| crystal | symmetry | functional | remark | result |
|---|---|---|---|---|
| YScNi₁₀ | Pmmm | r2SCAN meta-GGA | - | C11 339 GPa; C12 105 GPa; C13 102 GPa; C22 271 GPa; C23 121 GPa; C33 272 GPa |
| pyrochlore thulium stannate | - | r2SCAN meta-GGA | - | C11 356 GPa; C12 112 GPa; C44 97.9 GPa |
| HfPd₆Te | P4/mmm | r2SCAN meta-GGA | - | C11 219 GPa; C12 138 GPa; C13 121 GPa; C33 203 GPa; C44 39.9 GPa; C66 80.0 GPa |
| Ni3S2 | Cmcm | r2SCAN meta-GGA | - | C11 232 GPa; C12 72.2 GPa; C13 98.8 GPa; C22 234 GPa; C23 98.9 GPa; C33 241 GPa |
| K2Cd(N3)4 | C2/m | r2SCAN meta-GGA | - | C11 37.6 GPa; C12 17.7 GPa; C13 14.9 GPa; C22 40.5 GPa; C23 14.3 GPa; C33 19.3 GPa |
| RuZn₂Ga | P2₁/m | r2SCAN meta-GGA | - | C46 -3.2 GPa |
| Ca5Mn4O9 | Cm | r2SCAN+U | - | C44 59.8 GPa; C55 65.7 GPa; C66 75.2 GPa; C15 -8.9 GPa; C25 13.5 GPa; C35 -4.2 GPa |
| CaBiBS4 | C2/m | r2SCAN+rVV10 | elastically unstable | C46 4.6 GPa |
| ScAlN2 | Pmc21 | r2SCAN meta-GGA | - | C11 291 GPa; C12 138 GPa; C13 125 GPa; C22 301 GPa; C23 154 GPa; C33 146 GPa |
| NbMo₂Cr | F4̄3m | r2SCAN meta-GGA | - | C11 408 GPa; C12 123 GPa; C44 66.9 GPa |
| LaSc5Sb6 | C2/m | r2SCAN+rVV10 | - | C44 53.2 GPa; C55 53.2 GPa; C66 38.5 GPa; C15 -20.2 GPa; C25 19.9 GPa; C35 -0.4 GPa |
| LuAu₃Al₇ | R3̄c | r2SCAN meta-GGA | - | C11 182 GPa; C12 77.6 GPa; C13 71.4 GPa; C33 239 GPa; C44 80.6 GPa; C14 -1.9 GPa |
| BiMnNbO₅ | P1̄ | r2SCAN+U | - | C24 1.9 GPa; C25 1.4 GPa; C26 5.5 GPa; C34 3.4 GPa; C35 -20.6 GPa; C36 8.5 GPa |
| Ta₅Ge₃B | P6₃/mcm | r2SCAN meta-GGA | - | C11 400 GPa; C12 142 GPa; C13 130 GPa; C33 361 GPa; C44 117 GPa |
| PdIn₂ | Fm3̄m | r2SCAN meta-GGA | - | C11 124 GPa; C12 73.0 GPa; C44 29.2 GPa |
| Zn2(PO4)(OH) | P-1 | r2SCAN meta-GGA | - | C11 132 GPa; C12 62.1 GPa; C13 61.1 GPa; C22 155 GPa; C23 59.0 GPa; C33 120 GPa |
| Ag₂Zn(SCN)₄ | C2/c | r2SCAN meta-GGA | - | C46 0.0 GPa |
| C₃H₁₀I₃NO₃Pb | C2 | r2SCAN+rVV10 | - | C11 22.6 GPa; C12 13.9 GPa; C13 7.8 GPa; C22 38.0 GPa; C23 7.9 GPa; C33 22.0 GPa |
| SrCu₂In₂ | C2/m | r2SCAN meta-GGA | - | C46 5.5 GPa |
| Ag3P11 | Cm | r2SCAN meta-GGA | - | C44 38.0 GPa; C55 32.2 GPa; C66 33.3 GPa; C15 4.1 GPa; C25 -0.6 GPa; C35 0.0 GPa |
| Sc₃Ag₂Ga₄ | C2/m | r2SCAN meta-GGA | - | C46 -2.9 GPa |
| β-La₂WO₆ | - | r2SCAN meta-GGA | - | C11 224 GPa; C12 97.2 GPa; C13 98.9 GPa; C22 157 GPa; C23 96.0 GPa; C33 223 GPa |
| Pd₃Ag₂Au₆ | C2/m | r2SCAN meta-GGA | - | C44 57.9 GPa; C55 34.2 GPa; C66 50.6 GPa; C15 -15.1 GPa; C25 -2.1 GPa; C35 15.0 GPa |
| Ba2AgAu | P21/m | r2SCAN meta-GGA | - | C46 0.3 GPa |
| C₁₂H₁₇KO | P2₁ | r2SCAN+rVV10 | elastically unstable | C46 0.2 GPa |
| C₁₇H₁₃AgClN₃O₄S | P1̄ | r2SCAN+rVV10 | - | C45 -7.0 GPa; C46 -1.5 GPa; C56 5.2 GPa |
| Ba₈IrPt₂ | C2/m | r2SCAN meta-GGA | - | C11 23.5 GPa; C12 14.0 GPa; C13 10.5 GPa; C22 29.2 GPa; C23 13.3 GPa; C33 29.7 GPa |
| Au₃F₈ | P2₁/c | r2SCAN+rVV10 | - | C11 37.6 GPa; C12 26.3 GPa; C13 25.4 GPa; C22 77.4 GPa; C23 28.7 GPa; C33 38.0 GPa |
| La₄ScAg₃ | Pmmm | r2SCAN meta-GGA | - | C44 8.1 GPa; C55 21.9 GPa; C66 26.1 GPa |
| Zr2PdGa3 | P63/mmc | r2SCAN meta-GGA | - | C11 228 GPa; C12 86.6 GPa; C13 85.1 GPa; C33 249 GPa; C44 70.2 GPa |
| C₈H₁₆Cl₂S₂Se | C2/c | r2SCAN+rVV10 | - | C46 1.8 GPa |
| Pd₈GaSi₂ | C2/m | r2SCAN meta-GGA | - | C44 70.1 GPa; C55 32.0 GPa; C66 59.8 GPa; C15 -16.9 GPa; C25 6.9 GPa; C35 -2.2 GPa |